Crystal  Space group  Case  Method  Remark  ε_eng at peak tensile stress [%]
zinc telluride  No. 216  tensile axis ∥ [111], all other σij = 0  RPBE  not checked against measurements  11.2
silica  No. 92  tetragonal α-cristobalite, [001] tension, other five stress components relaxed  DFT-PBEsol  not checked against measurements; in r2SCAN an instability sets in before the peak  47.5
aluminum nitride  No. 216  tensile axis ∥ [111], all other σij = 0  RPBE  not checked against measurements  13.8
sodium chloride  No. 225  tensile axis ∥ [111], all other σij = 0  DFT-PBEsol  not checked against measurements; in r2SCAN an instability sets in before the peak  52.5
hafnium disilicide  No. 63  C49 structure with c < a < b, stretched along [100], all other stresses fully relaxed  RPBE  not checked against measurements; in r2SCAN an instability sets in before the peak  21
beryllium telluride  No. 216  tensile axis ∥ [110], all other σij = 0  RPBE  not checked against measurements  25
gallium nitride  No. 216  tensile axis ∥ [110], all other σij = 0  DFT-PBEsol  not checked against measurements  25
platinum silicide  No. 62  MnP-type, b < a < c, uniaxial tension along [100], all other stress components relaxed  DFT-r2SCAN  not checked against measurements; in r2SCAN the structure is unstable, or nearly so, even before it's strained; earlier instabilities weren't tested  12.5
tungsten carbide  No. 187  WC-type phase, stretched in the [0001] direction under uniaxial stress conditions  DFT-r2SCAN  not checked against measurements; in r2SCAN an instability sets in before the peak  27.5
zirconia  No. 14  baddeleyite-type, a < b < c setting, β = 99°, fully relaxed uniaxial tension in the [100] direction  DFT-PBEsol  not checked against measurements; the functionals may not fail in the same way; the crystal gives way abruptly  12.5